Simulation summary

formula & system & theory & remark & result \\
\hline
HfS$_{2}$ in space group P-3m1 doped to 3.1×10²⁰ cm⁻³ with Cl on the S sublattice (1.04% of sites) & bulk layered phase, periodic dopants (q = 0), cell fixed to the undoped r2SCAN+rVV10 lattice & r²SCAN on r²SCAN+rVV10 geometries & not checked against measurements & (E$_{F}$ − E$_{CBM}$)_SOC − (E$_{F}$ − E$_{CBM}$)_noSOC for the rigid-band pristine host with the same number of electrons 0.000 eV \\
unsupported single-layer h-BN containing one N monovacancy (V_N) with a single H atom on it & the relaxed defect's faces differ, one named the top side & RPBE-D3(0) on r²SCAN+rVV10 geometries & r2SCAN+rVV10 missed the one such barrier measured; only between two bound sites, not for getting free; leaving the opening costs more; partly strain, at r2SCAN+rVV10's lattice constant & top-to-bottom penetration barrier from the landing site 1.92 eV; barrier for passage through the layer for an atom arriving from below, measured from where it lands 1.93 eV \\